First-principles data

Within HSE, a substitutional F impurity at the N site (F_{N}) in GaN (charge +1, spin 1/2, about Cs symmetry, nucleus: Ga with 4 N at 1.94 to 1.95 Å, 3.13 Å from the atom with the most spin, mean of 2 alike) (remark: this charge is never the stable one; the isotropic part lacks core polarization) is found to have a ⁶⁹Ga principal hyperfine coupling constant (smallest in magnitude) of 62.8 MHz, an intermediate-magnitude principal value of the ⁶⁹Ga hyperfine tensor of 63.3 MHz and a principal value of A(⁶⁹Ga) with the greatest magnitude of 72.0 MHz.